Computed values

At the HSE06@PBE level, trigonal GaAlN2 (11-20) in P3m1, No. 156 (7.9 Å thick) shows an ionization energy of 6.59 eV.
According to optB88-vdW, a neutral Ge-on-Si antisite defect (Ge_Si) (next to 3 Ge and 1 Sn) in trigonal SnGeSi in P3m1, No. 156 (24-site supercell) (remark: doubtful) has a near-Fermi-level density of states (DOS, window half-width ≈ 0.4 eV) of 0.071 states/eV per atom.
At the GGA-PBE level, Ga4PAs3 in Amm2 shows a lattice parameter along the a axis of 4.023 angstrom, a b of 8.040 angstrom and a lattice constant c of 11.36 angstrom.
According to PET-OMAD-S (machine-learned potential), L10 PtZn in P4/mmm, No. 123 has a ΔHf of -0.57 eV atom⁻¹.
According to TPSS, orthorhombic tantalum(V) oxide (Ta2O5) in Cmmm, No. 65 has a calculated largest spacing between adjacent energy levels near the Fermi level of 2.427 eV and a calculated energy gap between occupied and unoccupied states of 2.427 eV. Experimentally, Ta2O5 (phase not stated) has a band gap of 4.2 eV (300 K).
At the GGA-PBE level, monoclinic In2ScAlN4 in P2/m, No. 10 shows an incompressibility of 186 GPa.
At the GGA-PBEsol level, cubic Ta3WC4 in Pm-3m, No. 221 (remark: doubtful) shows a near-Fermi-level density of states (DOS, window half-width ≈ 0.4 eV) of 0.355 states/eV per atom.
According to GGA-PBE, α-calcium metal (110) (11.7 Å thick) has an avg. NN distance rNN of 3.852 angstrom, a slab thickness between the outermost nuclei of 9.650 angstrom and a shortest interatomic distance of 3.834 angstrom.
According to GGA-PBEsol, orthorhombic platinum monosilicide (001) in Pnma, No. 62 (8.9 Å thick) has a WF of 4.85 eV. In the lab, PtSi (Pnma) shows a work function of 4.97 eV.
According to r²SCAN, orthorhombic TaNb2N3 (010) in Amm2, No. 38 (7.4 Å thick) has a calculated electronic band gap of 0.00 eV.
At the GGA-PBEsol level, substitutional Cd on the In site (Cd_In) in trigonal InGaPSb in P3m1, No. 156 (on 1 of 9 sublattice sites) shows a ΔE_sub of -0.01 eV.
According to GGA-PBEsol, the (100) surface of Zn5S4Te in I-4m2 (7.8 Å film) (remark: doubtful: the cells may differ in a second way, such as a distortion that only some of them made, so their differences needn't come from the stated change) has an E_vac − E_CBM of 3.63 eV.
According to PET-OMAD-S (machine-learned potential), monoclinic ZnCd4Se5 in Cm, No. 8 has an average volume per atom of 27.0 Å^3/atom.
At the GGA-PBE level, orthorhombic PdNiGe2 (100) in Pmn2_1, No. 31 (3.6 Å thick) shows a surface energy σ of 0.99 J/m2.
According to HSE06@PBE, cubic HfNF (110) in F-43m, No. 216 (16.3 Å thick) has an E_vac − E_CBM of 1.43 eV.
At the GGA-PBE level, a sheet of NaGaO2 shows a lattice parameter along the a axis of 3.342 angstrom, an avg. NN distance rNN of 1.920 angstrom, a z_max − z_min of the atomic positions of 3.150 angstrom and a mean interatomic distance between sodium and its 3 nearest neighbouring atoms of 2.084 angstrom.
At the HSE06@PBE level, the (100) surface of BaCdSbF in P4/nmm (4.6 Å film) shows a calculated electronic band gap of 1.20 eV.
At the r2SCAN+rVV10 level, alpha-nickel monosulfide (11-20) in P6_3/mmc, No. 194 (8.5 Å thick) (remark: doubtful: it includes the strain energy of another functional's geometry) shows a surface energy σ of 0.81 J/m2.
According to LDA, an ultrathin sheet of rhombohedral CuScAsCl in R3m, No. 160 (thickness 1 layer) has a calculated electronic band gap of 0.00 eV.
According to PW91, hexagonal HfZr (11-20) in P-6m2, No. 187 (9.5 Å thick) has a WF of 3.15 eV.
According to SCAN, α-PbO2-type titania (010) (8.4 Å thick) has an ionization energy of 7.49 eV. Experimentally, TiO2 (phase not stated) has an ionisation energy of 7.3 eV.
At the r²SCAN level, the neutral Si vacancy (V_Si) (site 4 of 7) in rhombohedral Si7C3Ge4 in R3m, No. 160 (42-site supercell) shows a near-Fermi-level density of states (DOS, window half-width ≈ 0.4 eV) of 0.140 states/eV per atom.
According to PBE+D3, a neutral O interstitial in GaAlO3 in R3 (40-atom cell, from the pure elements) (remark: doubtful: it includes the strain energy of another functional's geometry) has a formation enthalpy of 2.75 eV.
According to HSE06@PBE, thortveitite-type YDS (110) (10.7 Å thick) has an E_vac − E_CBM of 1.71 eV.
At the r²SCAN level, NaLi6Sc in R-3m shows a near-Fermi-level density of states (DOS, window half-width ≈ 0.4 eV) of 0.753 states/eV per atom.
At the GGA-PBE level, orthorhombic TiTaAl4 (010) in Amm2, No. 38 (7.7 Å thick) shows a WF of 4.35 eV.
At the GGA-PBEsol level, tetragonal In2SbAs in P-4m2, No. 115 shows an excess enthalpy over a mechanical mixture of F-43m InSb and F-43m InAs of 21.06 meV per atom.
According to LDA, tetragonal AgCuSn in I4/mmm, No. 139 (remark: doubtful: it includes the strain energy of another functional's geometry) has a ΔHf of 0.08 eV atom⁻¹.
According to PBEsol+D3(BJ), an ultrathin sheet of GaSBr has an E_vac − E_CBM of 4.88 eV.
At the GGA-PBE level, the (11-20) surface of GeSiC2 in R3m (7.9 Å film) (remark: doubtful: it includes the strain energy of another functional's geometry) shows a surface energy σ of 1.77 J/m2.
According to HSE, the (110) surface of zinc-blende AlP in F-43m (5.8 Å film) has an ionization energy of 6.05 eV.
At the PBE+D3(BJ) level, a sheet of SnPtS4 in C2/m (2 layers) shows an E_vac − E_CBM of 4.98 eV.